Simulation summary

Within r2SCAN, an O atom (bonded to 2 Ga and 1 Zn; 3.49 Å from the defect) at an O vacancy holding one H (charge -1; as H on metal; the missing O was bonded to 1 In, 1 Ga and 1 Zn; nearest metals Ga at 1.8 Å, Zn at 2.0 Å, In at 2.5 Å, Zn at 3.0 Å and Zn at 3.3 Å) in a-In–Ga–Zn–O with cation ratio In:Ga:Zn = 2:1:2 (remark: such values missed their lab check; a learned potential made the glass; it may ionize in a larger cell; metals trap two of the electrons, and in HSE06 such forms are almost never as stable as charge +1; includes a lasting rearrangement of the glass; the sign means little, as η is near 1) is found to have a quadrupole coupling C_Q of ¹⁷O of -3.96 MHz and a field-gradient asymmetry η of 0.94.
Within r2SCAN, an O atom (bonded to 1 In, 2 Ga and 1 Zn; 3.29 Å from the defect) at an O vacancy (charge 0; the missing O was bonded to 2 In, 1 Ga and 1 Zn; nearest metals Zn at 1.5 Å, Ga at 1.6 Å, In at 2.3 Å, In at 2.6 Å and Zn at 3.8 Å) in low-density a-InGaZnO₄ model with ρ = 5.53 g·cm⁻³ (remark: such values missed their lab check; a learned potential made the glass; the sign means little, as η is near 1) is found to have a quadrupole coupling C_Q of ¹⁷O of -2.76 MHz and a field-gradient asymmetry η of 0.96.
Within LAK on r²SCAN geometries, an O atom (bonded to 2 In and 1 Ga; 3.62 Å from the defect) at an O vacancy holding one H (charge +1; as H on metal; the missing O was bonded to 2 In and 1 Ga; nearest metals In at 2.0 Å, In at 2.1 Å, Ga at 3.0 Å, In at 3.3 Å and Zn at 3.3 Å) in a-In–Ga–Zn–O with cation ratio In:Ga:Zn = 1:2:1 (remark: such values missed their lab check; a learned potential made the glass) is found to have a quadrupole coupling C_Q of ¹⁷O of 4.43 MHz.
An O atom (bonded to 1 In, 1 Ga and 2 Zn; 3.59 Å from the defect) at an O vacancy holding two H (charge 0; as two H on metals; the missing O was bonded to 1 In, 1 Ga and 2 Zn; nearest metals Ga at 1.8 Å, Zn at 1.8 Å, Zn at 2.5 Å, In at 2.9 Å and Zn at 3.5 Å) in a-In–Ga–Zn–O with cation ratio In:Ga:Zn = 1:3:6 was studied in r2SCAN (remark: such values missed their lab check; a learned potential made the glass; includes a lasting rearrangement of the glass), where its quadrupole coupling C_Q of ¹⁷O equals 3.14 MHz and its field-gradient asymmetry η equals 0.56.
An O atom (bonded to 1 In, 1 Ga and 1 Zn at 1.81 to 2.06 Å) in a-In–Ga–Zn–O with cation ratio In:Ga:Zn = 2:1:1 (defect-free, quenched sample 2) was studied in r²SCAN with semicore states (remark: such values missed their lab check; a learned potential made the glass), where its quadrupole coupling C_Q of ¹⁷O equals 4.05 MHz.
An O atom (bonded to 4 In at 2.18 to 2.36 Å) in amorphous In-Ga-Zn oxide (In:Ga:Zn = 10:1:1) (defect-free, quenched sample 2) was studied in r²SCAN with semicore states (remark: such values missed their lab check; a learned potential made the glass), where its quadrupole coupling C_Q of ¹⁷O equals -2.40 MHz.
Within r2SCAN, an O atom (bonded to 1 In, 2 Ga and 1 Zn; 2.94 Å from the defect) at interstitial H (charge -1; as H on metal; nearest metals In at 1.9 Å, In at 1.9 Å, Zn at 3.5 Å, Zn at 3.5 Å and In at 3.6 Å) in a-In–Ga–Zn–O with cation ratio In:Ga:Zn = 4:2:3 (remark: such values missed their lab check; a learned potential made the glass; usually not the lowest form at this charge; includes a lasting rearrangement of the glass) is found to have a quadrupole coupling C_Q of ¹⁷O of -1.64 MHz and a field-gradient asymmetry η of 0.78.
Within r2SCAN, an O atom (bonded to 1 In and 2 Ga at 1.90 to 2.21 Å) in a-In–Ga–Zn–O with cation ratio In:Ga:Zn = 3:2:1 (defect-free, quenched sample 2) (remark: such values missed their lab check; a learned potential made the glass) is found to have a quadrupole coupling C_Q of ¹⁷O of 6.16 MHz and a field-gradient asymmetry η of 0.33.
Within r²SCAN with semicore states, an O atom (bonded to 1 Ga and 2 Zn at 1.83 to 1.97 Å) (the lower in coupling of 2 such) in amorphous Ga-Zn-O with Ga:Zn = 1:1 (defect-free, quenched sample 1) (remark: such values missed their lab check; a learned potential made the glass) is found to have a quadrupole coupling C_Q of ¹⁷O of 3.71 MHz.
Within r2SCAN, an O atom (bonded to 2 In and 2 Zn; 3.68 Å from the defect) at an O vacancy holding one H (charge -1; as H on metal; the missing O was bonded to 2 In, 1 Ga and 1 Zn; nearest metals Zn at 1.8 Å, In at 1.8 Å, Zn at 2.5 Å, In at 2.7 Å and In at 3.5 Å) in a-In–Ga–Zn–O with cation ratio In:Ga:Zn = 4:1:1 (remark: such values missed their lab check; a learned potential made the glass; it may ionize in a larger cell; metals trap two of the electrons, and in HSE06 such forms are almost never as stable as charge +1) is found to have a quadrupole coupling C_Q of ¹⁷O of 1.92 MHz and a field-gradient asymmetry η of 0.40.
Within LAK on r²SCAN geometries, an O atom (bonded to 1 In and 2 Ga; 3.74 Å from the defect) at interstitial H (charge -1; as H on metal; nearest metals In at 1.8 Å, Ga at 1.9 Å, In at 2.8 Å, In at 3.0 Å and In at 3.2 Å) in a-In–Ga–Zn–O with cation ratio In:Ga:Zn = 3:1:1 (remark: such values missed their lab check; a learned potential made the glass; usually not the lowest form at this charge) is found to have a quadrupole coupling C_Q of ¹⁷O of 4.80 MHz.
An O atom (bonded to 3 In at 2.05 to 2.14 Å) in amorphous In-Ga-O with In:Ga = 2:1 (defect-free, quenched sample 2) was studied in r²SCAN with semicore states (remark: such values missed their lab check; a learned potential made the glass), where its quadrupole coupling C_Q of ¹⁷O equals 2.32 MHz.
Within HSE06 on r²SCAN geometries, an O atom (bonded to 3 In and 1 Zn; 3.91 Å from the defect) at interstitial H (charge +1; as a hydroxyl; nearest metals Ga at 2.5 Å, Ga at 2.5 Å, In at 2.6 Å, Ga at 2.7 Å and In at 3.1 Å) in amorphous In-Ga-Zn oxide (In:Ga:Zn = 2:2:1) (remark: such values missed their lab check; a learned potential made the glass) is found to have a quadrupole coupling C_Q of ¹⁷O of -2.86 MHz.
Within HSE06 on r²SCAN geometries, an O atom (bonded to 1 In and 3 Zn; 3.03 Å from the defect) at an O vacancy (charge 0; the missing O was bonded to 2 In and 2 Zn; nearest metals Zn at 1.6 Å, Zn at 1.8 Å, In at 1.9 Å, In at 2.8 Å and Zn at 2.9 Å) in amorphous In-Zn-O with In:Zn = 1:3 (remark: such values missed their lab check; a learned potential made the glass) is found to have a quadrupole coupling C_Q of ¹⁷O of -2.88 MHz.
An O atom (bonded to 1 In, 1 Ga and 1 Zn at 1.89 to 2.07 Å) in amorphous In-Ga-Zn oxide (In:Ga:Zn = 3:1:2) (defect-free, quenched sample 2) was studied in r²SCAN with semicore states (remark: such values missed their lab check; a learned potential made the glass), where its quadrupole coupling C_Q of ¹⁷O equals 4.42 MHz.
Within HSE06 on r²SCAN geometries, an O atom (bonded to 4 In; 3.48 Å from the defect) at interstitial H (charge -1; as a hydroxyl; nearest metals In at 2.3 Å, In at 2.6 Å, In at 2.7 Å, In at 2.8 Å and In at 3.0 Å) in a-In₂O₃ (remark: such values missed their lab check; a learned potential made the glass; it may ionize in a larger cell; metals trap two of the electrons, and in HSE06 such forms are almost never as stable as charge +1; includes a lasting rearrangement of the glass) is found to have a quadrupole coupling C_Q of ¹⁷O of -1.26 MHz.
Within r2SCAN, an O atom (bonded to 1 In, 1 Ga and 1 Zn; 3.62 Å from the defect) at interstitial H (charge +1; as a hydroxyl; nearest metals Zn at 2.3 Å, Zn at 2.4 Å, Zn at 2.5 Å, Zn at 2.6 Å and In at 2.7 Å) in a-In–Ga–Zn–O with cation ratio In:Ga:Zn = 1:1:4 (remark: such values missed their lab check; a learned potential made the glass) is found to have a quadrupole coupling C_Q of ¹⁷O of 5.63 MHz and a field-gradient asymmetry η of 0.33.
Within LAK on r²SCAN geometries, an O atom (bonded to 1 Ga and 2 Zn; 3.70 Å from the defect) at an O vacancy (charge 0; the missing O was bonded to 2 Ga and 1 Zn; nearest metals Ga at 1.5 Å, Ga at 1.8 Å, Ga at 3.2 Å, Zn at 3.3 Å and Zn at 3.4 Å) in a-In–Ga–Zn–O with cation ratio In:Ga:Zn = 1:1:2 (remark: such values missed their lab check; a learned potential made the glass; includes a lasting rearrangement of the glass) is found to have a quadrupole coupling C_Q of ¹⁷O of 4.92 MHz.
Within LAK on r²SCAN geometries, an O atom (bonded to 4 Zn at 1.89 to 2.00 Å) in amorphous Ga-Zn oxide (Ga:Zn = 1:5) (defect-free, quenched sample 1) (remark: such values missed their lab check; a learned potential made the glass) is found to have a quadrupole coupling C_Q of ¹⁷O of -1.21 MHz.
Within r2SCAN, an O atom (bonded to 2 In and 1 Ga; 3.48 Å from the defect) at interstitial H (charge -1; as a hydroxyl; nearest metals Zn at 2.2 Å, Ga at 2.5 Å, Ga at 2.7 Å, In at 2.8 Å and Ga at 3.0 Å) in a-In–Ga–Zn–O with cation ratio In:Ga:Zn = 1:3:2 (remark: such values missed their lab check; a learned potential made the glass; it may ionize in a larger cell; metals trap two of the electrons, and in HSE06 such forms are almost never as stable as charge +1; includes a lasting rearrangement of the glass) is found to have a quadrupole coupling C_Q of ¹⁷O of 5.25 MHz and a field-gradient asymmetry η of 0.31.
An O atom (bonded to 1 In, 1 Ga and 2 Zn; 3.50 Å from the defect) at an O vacancy (charge +2; the missing O was bonded to 2 In and 2 Zn; nearest metals In at 2.2 Å, Zn at 2.2 Å, Zn at 2.2 Å, In at 2.3 Å and Zn at 3.6 Å) in amorphous In-Ga-Zn oxide (In:Ga:Zn = 5:1:6) was studied in r2SCAN (remark: such values missed their lab check; a learned potential made the glass; includes a lasting rearrangement of the glass), where its quadrupole coupling C_Q of ¹⁷O equals -1.64 MHz and its field-gradient asymmetry η equals 0.45.
Within r2SCAN, an O atom (bonded to 3 Ga at 1.86 to 1.97 Å) in a-Ga₂O₃ (defect-free, quenched sample 3) (remark: such values missed their lab check; a learned potential made the glass) is found to have a quadrupole coupling C_Q of ¹⁷O of 5.93 MHz and a field-gradient asymmetry η of 0.44.
An O atom (bonded to 4 In at 2.15 to 2.45 Å) in amorphous In-Zn-O with In:Zn = 1:1 (defect-free, quenched sample 2) was studied in r²SCAN with semicore states (remark: such values missed their lab check; a learned potential made the glass), where its quadrupole coupling C_Q of ¹⁷O equals 1.70 MHz.
Within HSE06 on r²SCAN geometries, an O atom (bonded to 3 Ga; to 4 Ga without the defect; 2.36 Å from the defect) at an O vacancy holding one H (charge -1; as H on metal; the missing O was bonded to 3 Ga; nearest metals Ga at 1.3 Å, Ga at 2.0 Å, Ga at 2.4 Å, Ga at 3.0 Å and Ga at 3.5 Å) in amorphous Ga-Zn-O with Ga:Zn = 5:1 (remark: such values missed their lab check; a learned potential made the glass; metals trap two of the electrons, and in HSE06 such forms are almost never as stable as charge +1) is found to have a quadrupole coupling C_Q of ¹⁷O of 4.87 MHz.
An O atom (bonded to 5 Zn; 3.59 Å from the defect) at interstitial H (charge +1; as a hydroxyl; nearest metals Zn at 2.4 Å, Zn at 2.6 Å, Zn at 2.6 Å, Zn at 2.6 Å and Zn at 2.7 Å) in amorphous In-Zn-O with In:Zn = 1:2 was studied in HSE06 on r²SCAN geometries (remark: such values missed their lab check; a learned potential made the glass; the structure isn't a minimum in HSE06), where its quadrupole coupling C_Q of ¹⁷O equals 1.91 MHz.
An O atom (bonded to 1 In and 2 Ga; to 1 In and 3 Ga without the defect; 3.74 Å from the defect) at interstitial H (charge -1; as a hydroxyl; nearest metals Ga at 2.4 Å, Ga at 2.5 Å, In at 2.7 Å, Ga at 2.8 Å and In at 3.0 Å) in amorphous In-Ga-O with In:Ga = 3:1 was studied in LAK on r²SCAN geometries (remark: such values missed their lab check; a learned potential made the glass; it may ionize in a larger cell; metals trap two of the electrons, and in HSE06 such forms are almost never as stable as charge +1; includes a lasting rearrangement of the glass), where its quadrupole coupling C_Q of ¹⁷O equals -4.68 MHz.
Within LAK on r²SCAN geometries, an O atom (bonded to 2 In and 2 Ga; 3.25 Å from the defect) at an O vacancy holding two H (charge +2; as one H on metal and a hydroxyl; the missing O was bonded to 1 In and 2 Ga; nearest metals In at 2.0 Å, Ga at 2.2 Å, Ga at 2.2 Å, Ga at 3.2 Å and In at 3.3 Å) in amorphous In-Ga-O with In:Ga = 1:1 (remark: such values missed their lab check; a learned potential made the glass; the structure isn't a minimum in HSE06) is found to have a quadrupole coupling C_Q of ¹⁷O of -1.72 MHz.